First-principles data

Within N12, pyrite platinum dinitride is found to have a reciprocal of the direction-averaged inverse hole effective mass of 0.265 m₀.

rhombohedral La$_2$ZnPtO$_6$ in R$\bar{3}$, No. 148 was studied in TM, where its reciprocal of the direction-averaged inverse hole effective mass equals 1.948 m₀ and its relative energy vs. the P21/c polymorph equals 8.98 meV per atom.

Within LDA, monoclinic C$_7$H$_6$N$_2$ in P2$_1$, No. 4 (remark: doubtful) is found to have a reciprocal of the direction-averaged inverse hole effective mass of 7.147 m₀.

Cu2ZrS3 in P21/m was studied in rVV10 (remark: doubtful), where its reciprocal of the direction-averaged inverse hole effective mass equals 1.145 m₀.

rhombohedral CdH$_{12}$TeO$_9$ in R3, No. 146 was studied in PBEsol+D3 (remark: doubtful), where its reciprocal of the direction-averaged inverse hole effective mass equals 4.717 m₀.

Within r²SCAN+D3(BJ), CdI2-type nickel(IV) oxide (uniaxially strained by -3% along [0001]) (remark: doubtful: two programs disagree under rVV10) is found to have a reciprocal of the direction-averaged inverse hole effective mass of 3.398 m₀.

Within rVV10, tetragonal xenon(II) fluoride (XeF$_2$) in I4/mmm, No. 139 (uniaxial [001] strain of +1.5%, laterally clamped) is found to have a reciprocal of the direction-averaged inverse hole effective mass of 1.441 m₀, a strain energy of 0.763 meV per atom and a uniaxial stress σ (positive in tension) of 0.772 GPa.

tetragonal Ta$_4$Os$_2$NiPdSn$_4$ in I$\bar{4}$, No. 82 ((001) biaxial strain, ε = +3%) was studied in r2SCAN (remark: doubtful), where its reciprocal of the direction-averaged inverse hole effective mass equals 0.457 m₀.

Within HSE06, orthorhombic Pb$_3$STe$_2$ in Immm, No. 71 ((010) biaxial strain, ε = -1.5%) (remark: doubtful) is found to have a reciprocal of the direction-averaged inverse hole effective mass of 0.124 m₀.

orthorhombic NaHCl$_2$ in Pnnm, No. 58 (uniaxially strained by +1.5% along [010]) was studied in r2SCAN, where its reciprocal of the direction-averaged inverse hole effective mass equals 1.383 m₀, its strain energy equals 0.279 meV per atom and its uniaxial stress σ (positive in tension) equals 0.317 GPa.

monoclinic C$_4$H$_3$BrN$_2$ in P2$_1$/c, No. 14 (pressure: 3 GPa) was studied in rVV10, where its reciprocal of the direction-averaged inverse hole effective mass equals 1.544 m₀.

Within rVV10, triclinic C$_{16}$H$_{11}$IO in P1, No. 1 is found to have a reciprocal of the direction-averaged inverse hole effective mass of 2.094 m₀.

monoclinic InSbF$_6$ in C2/m, No. 12 (uniaxially strained by +3% along [100]) was studied in LDA, where its reciprocal of the direction-averaged inverse hole effective mass equals 0.999 m₀.

hexagonal YTeF in P6$_3$/mmc, No. 194 was studied in PBEsol, where its reciprocal of the direction-averaged inverse hole effective mass equals 0.267 m₀.

Within HLE16, CuAgBa2Te2F2 in P-4m2 is found to have a reciprocal of the direction-averaged inverse hole effective mass of 0.848 m₀.

Cs2CdSe2 in Ibam was studied in r2SCAN (remark: doubtful), where its reciprocal of the direction-averaged inverse hole effective mass equals 1.627 m₀.

cubic Ti$_4$IrRh$_3$As$_4$ in P$\bar{4}$3m, No. 215 (cell parameters taken from Hf$_4$IrRh$_3$As$_4$) was studied in rSCAN, where its reciprocal of the direction-averaged inverse hole effective mass equals 0.482 m₀.

Within r2SCAN, cubic Zn$_4$P$_6$N$_{12}$S in I$\bar{4}$3m, No. 217 (uniaxially strained by -1.5% along [111]) (remark: doubtful) is found to have a reciprocal of the direction-averaged inverse hole effective mass of 1.963 m₀.

Within vdW-DF2, orthorhombic Ca$_2$PtO$_4$ in Cmmm, No. 65 (remark: doubtful) is found to have a reciprocal of the direction-averaged inverse hole effective mass of 1.695 m₀.

Within vdW-DF2, triclinic KPH in P1, No. 1 (uniaxial [100] strain of +3%, laterally clamped) (remark: doubtful) is found to have a reciprocal of the direction-averaged inverse hole effective mass of 2.194 m₀.

fcc argon (pressure: 6 GPa) was studied in SCAN (remark: doubtful), where its reciprocal of the direction-averaged inverse hole effective mass equals 1.517 m₀.

Within r2SCAN, monoclinic C$_4$H$_{10}$Cl$_2$N$_{10}$Zn in C2/c, No. 15 (pressure: 4 GPa) (remark: doubtful) is found to have a reciprocal of the direction-averaged inverse hole effective mass of 4.915 m₀.

Within r2SCAN, Li2O in Pnma is found to have a reciprocal of the direction-averaged inverse hole effective mass of 1.566 m₀.

ilmenite-type MgGeO3 in R-3 (+1% uniaxial strain along [0001], other dimensions held) was studied in r²SCAN+rVV10, where its reciprocal of the direction-averaged inverse hole effective mass equals 1.799 m₀.

tetragonal carbon bisulfide (CS$_2$) in P4$_2$/mnm, No. 136 (pressure: 6 GPa) was studied in LDA (remark: doubtful), where its reciprocal of the direction-averaged inverse hole effective mass equals 0.505 m₀.

tetragonal Mg$_2$Zn$_3$S$_5$ in I$\bar{4}$m2, No. 119 (cell parameters taken from Mg$_2$Cd$_3$S$_5$) was studied in r2SCAN, where its reciprocal of the direction-averaged inverse hole effective mass equals 0.536 m₀.

Within r²SCAN+rVV10, orthorhombic CH$_3$GeNO in Pnma, No. 62 is found to have a reciprocal of the direction-averaged inverse hole effective mass of 2.505 m₀.

Within r2SCAN, beta-silver gallate (remark: doubtful) is found to have a reciprocal of the direction-averaged inverse hole effective mass of 5.316 m₀.

Within LMBJ, orthorhombic RbSr$_2$BiO$_5$ in Immm, No. 71 (remark: doubtful) is found to have a reciprocal of the direction-averaged inverse hole effective mass of 3.797 m₀.

Within PBEsol, tetragonal LiHg$_2$TlS$_4$ in I$\bar{4}$2m, No. 121 is found to have a reciprocal of the direction-averaged inverse hole effective mass of 0.213 m₀, a G$_{VRH}$ of 14.14 GPa, an E$_{VRH}$ of 38.42 GPa, a C$_{11}$ of 53.70 GPa and a C$_{12}$ of 40.36 GPa.

A 2D sheet of stannous selenide (SnSe) was studied in LDA (remark: doubtful), where its reciprocal of the direction-averaged inverse hole effective mass equals 0.076 m₀.

trigonal hafnium tungstate (HfW$_2$O$_8$) in P$\bar{3}$m1, No. 164 was studied in LDA (remark: doubtful), where its reciprocal of the direction-averaged inverse hole effective mass equals 3.456 m₀.